First-principles data

Q: What does PET-OMAD-S (machine-learned potential) give for MgSe2 [C2/c]?
A: The ΔE$_f$ is -0.74 eV atom⁻¹.

Q: What does r2SCAN meta-GGA give for 36H-CSi [P3m1, No. 156]?
A: The ΔE$_f$ is -0.36 eV atom⁻¹.
Measurements on CSi (phase not stated) find a formation enthalpy of -65.3 kJ/mol (298 K).

Q: What does AM05 give for Ba$_2$O$_3$V [C2/m, No. 12] (remark: doubtful: it includes the strain energy of another functional's geometry)?
A: The ΔE$_f$ is -2.23 eV atom⁻¹.

Q: What does HSE06 hybrid DFT give for As$_2$GeMg [P$\bar{4}$m2, No. 115] (remark: doubtful: it includes the strain energy of another functional's geometry)?
A: The ΔE$_f$ is -0.29 eV atom⁻¹.

Task: estimate the DFT (PBEsol) result for Si4AsN3O2 [Cc] (P1 order with 31% unlike pairs).
Answer: ΔE$_f$ -1.36 eV atom⁻¹

Task: estimate the r2SCAN meta-GGA result for GeMgP$_2$ [I$\bar{4}$2d, No. 122].
Answer: ΔE$_f$ -0.40 eV atom⁻¹

Q: What does DFT-LDA give for Ge$_4$PdPt$_3$ [Pm, No. 6] (remark: doubtful: it includes the strain energy of another functional's geometry)?
A: The ΔE$_f$ is -0.52 eV atom⁻¹.

Q: What does DFT (PBEsol) give for Al$_4$Cr$_3$Mg$_4$ [Cm, No. 8]?
A: The ΔE$_f$ is 0.22 eV atom⁻¹.

Task: estimate the r2SCAN meta-GGA result for AgBi$_4$Pd$_3$Sr$_2$ [P$\bar{4}$m2, No. 115].
Answer: ΔE$_f$ -0.57 eV atom⁻¹

Q: What does HSE06 hybrid DFT give for AlCo$_2$GaPd$_2$Ti$_2$ [P$\bar{4}$m2, No. 115]?
A: The ΔE$_f$ is -0.79 eV atom⁻¹.

Task: estimate the HSE06 hybrid DFT result for Cr$_4$Hf$_2$MoTa [Pmmm, No. 47].
Answer: ΔE$_f$ 0.92 eV atom⁻¹

Task: estimate the DFT (PBEsol) result for AgCuSnTe$_3$ [P2$_1$/m, No. 11].
Answer: ΔE$_f$ -0.09 eV atom⁻¹

Task: estimate the r2SCAN+rVV10 result for Ca5Mn5O13 [P4/m] (remark: not the ground state; doubtful: it includes the strain energy of another functional's geometry).
Answer: ΔE$_f$ -2.69 eV atom⁻¹

Task: estimate the SCAN result for AlHfPdPt [F$\bar{4}$3m, No. 216].
Answer: ΔE$_f$ -1.14 eV atom⁻¹

Task: estimate the PET-OMat-S (machine-learned potential) result for AuRuTi$_4$ [P4/mmm, No. 123].
Answer: ΔE$_f$ -0.43 eV atom⁻¹

Q: What does HSE06 hybrid DFT give for AlCFe$_2$Pd [P4/mmm, No. 123] (remark: doubtful)?
A: The ΔE$_f$ is -0.01 eV atom⁻¹.

Task: estimate the DFT-LDA result for Bi$_4$Ga$_7$P$_2$Sb [R3m, No. 160] (remark: doubtful: it includes the strain energy of another functional's geometry).
Answer: ΔE$_f$ -0.04 eV atom⁻¹

Q: What does HSE06 hybrid DFT give for Al$_2$In$_2$N$_7$Sc$_3$ [R3m, No. 160]?
A: The ΔE$_f$ is -1.11 eV atom⁻¹.

Task: estimate the r2SCAN meta-GGA result for As$_4$Ga$_3$N$_4$Sb$_5$ [R3m, No. 160].
Answer: ΔE$_f$ 0.29 eV atom⁻¹

Q: What does DFT (PBEsol) give for Ba$_3$GeTe$_4$ [P4/mmm, No. 123]?
A: The ΔE$_f$ is -1.23 eV atom⁻¹.

Q: What does DFT (PBEsol) give for Sr3Sc2ZrO9 [P-3m1]?
A: The ΔE$_f$ is -3.03 eV atom⁻¹.

Q: What does WC give for TaNb2Co2Al7 [Cm] (remark: doubtful: it includes the strain energy of another functional's geometry)?
A: The ΔE$_f$ is -0.23 eV atom⁻¹.

Task: estimate the OFR2 result for Au$_2$Ga$_3$Zn [P4$_2$/mcm, No. 132] (remark: doubtful: it includes the strain energy of another functional's geometry).
Answer: ΔE$_f$ -0.20 eV atom⁻¹

Task: estimate the r2SCAN+rVV10 result for AsBi$_2$In$_8$P$_3$ [Pm, No. 6].
Answer: ΔE$_f$ -0.10 eV atom⁻¹

Q: What does SevenNet-0 (machine-learned potential) give for MnPt2Ni8 [C2/m]?
A: The ΔE$_f$ is -0.03 eV atom⁻¹.

Q: What does HSE06 hybrid DFT give for N$_2$PbZr [R$\bar{3}$m, No. 166]?
A: The ΔE$_f$ is -0.58 eV atom⁻¹.

Q: What does SevenNet-0 (machine-learned potential) give for Hf2Ni4ZnAl [P-3m1]?
A: The ΔE$_f$ is -0.55 eV atom⁻¹.

Task: estimate the DFT (PBEsol) result for C$_4$MoTa$_3$ [I4/mmm, No. 139].
Answer: ΔE$_f$ -0.49 eV atom⁻¹

Task: estimate the TM result for AuIn$_2$ [I4/mcm, No. 140].
Answer: ΔE$_f$ -0.17 eV atom⁻¹
As measured, AuIn2 (Fm-3m) has a formation enthalpy of -0.26 eV/atom (298.15 K).

Q: What does r2SCAN meta-GGA give for BiPbTe$_3$ [P$\bar{3}$1m, No. 162] (remark: doubtful: it includes the strain energy of another functional's geometry)?
A: The ΔE$_f$ is -0.12 eV atom⁻¹.

Q: What does SOGGA give for FeNi$_9$Zr$_2$ [P4/mmm, No. 123] (remark: doubtful: it includes the strain energy of another functional's geometry)?
A: The ΔE$_f$ is -0.31 eV atom⁻¹.

Task: estimate the LAK result for CrF$_2$O [P4/mmm, No. 123] (remark: not the ground state; doubtful: it includes the strain energy of another functional's geometry).
Answer: ΔE$_f$ -2.54 eV atom⁻¹